{"formula": "pristine Ru(0001) compared to a-Al₂O₃ with a surface OH density of 7.2 per nm²", "case": "initial uptake of bis(ethylcyclopentadienyl)ruthenium after the inhibitor 3-hexyne (100 Pa; a layer with a one-molecule gap in each cell wherever it stays), at 10 Pa precursor", "xc": "transition-state theory on optB88-vdW//r2SCAN+rVV10 (no better than guessing on published processes)", "remark": "r2SCAN+rVV10 missed its lab check on sticking probabilities; first steps on ideal surfaces, not a film's selectivity; one patch of a glass that a learned potential made; the slab has a lower form; this approach missed its lab check on selectivity; uptake on Ru(0001) is rough", "log10 of the ratio of the uptake rate on Ru(0001) to that on Al₂O₃ at 250 °C": 6.7, "log10 of the ratio of the uptake rate on Ru(0001) to that on Al₂O₃ at 350 °C": 5.7}